Computed values

CsPbFBr2 (P4/mmm), -0.75% strain applied along the [110] axis
functional: DFT (PBE)
electron effective mass m*: 0.26 m₀

Cs2NiSb2 (Cmcm)
functional: DFT (PBE)
average volume per atom: 39 Å³/atom

Cs2SnPbCl6 (P4/mmm)
functional: optB88-vdW
average volume per atom: 35 Å³/atom

TiTaW2Mo4 (R-3m)
functional: PBE+SOC
electronic DOS in a window of about ±0.2 eV centered on the Fermi energy: 0.594 states/eV per atom